Calculations on gaseous Ge(dmamp)2 (name: bis(1-dimethylamino-2-methyl-2-propoxo)germanium) with ωB97X-D3(BJ) yield a smallest germanium–oxygen internuclear separation (central atom to ligand) of 1.846 Å, a maximum centre-to-ligand Ge–O distance of 1.868 Å, a smallest germanium–nitrogen internuclear separation (central atom to ligand) of 2.314 Å, a maximum centre-to-ligand Ge–N distance of 2.549 Å, an angle between two Ge–N bonds of 152 degrees and a N-Ge-O bond angle (min.) of 77 degrees.